Simulation summary

DFT (r2SCAN) predicts that Ba2Au4ZnGa3 (space group P-4m2, No. 115) has a closest Au–Ga contact distance of 2.65 Å, a closest Au–Zn contact distance of 2.67 Å and a closest Ba–Zn contact distance of 3.47 Å.

DFT (r2SCAN) predicts that Y3FePd12 (space group P4/mmm, No. 123) has a closest Fe–Pd contact distance of 2.70 Å, a nearest-neighbour spacing d(Pd–Pd) of 2.70 Å and a closest Y–Pd contact distance of 2.87 Å.

DFT (r2SCAN) gives BaNb2O3(PO4)2 (space group R-3m, No. 166) a closest P–O contact distance of 1.50 Å, a closest Nb–O contact distance of 1.88 Å and a closest Ba–O contact distance of 2.94 Å.

r²SCAN+rVV10 gives TlGaHfBr6 (space group P-31c) a closest Hf–Br contact distance of 2.61 Å, a closest Ga–Br contact distance of 3.04 Å and a closest Tl–Br contact distance of 3.25 Å.

DFT (r2SCAN) predicts that Zr3Ni (space group Pnma, No. 62) has a closest Zr–Ni contact distance of 2.57 Å.

DFT (r2SCAN) predicts that MgPt3 (space group I4/mmm, No. 139) has a closest Mg–Pt contact distance of 2.76 Å and a nearest-neighbour spacing d(Pt–Pt) of 2.77 Å.

DFT (r2SCAN) predicts that K2MgBeAs2 (space group Ibam, No. 72) has a closest Be–As contact distance of 2.44 Å, a closest Mg–As contact distance of 2.66 Å and a closest K–As contact distance of 3.18 Å.

DFT (r2SCAN) predicts that DyNiGe2 (space group Immm, No. 71) has a closest Ni–Ge contact distance of 2.34 Å, a closest Dy–Ge contact distance of 2.90 Å and a closest Dy–Ni contact distance of 3.09 Å.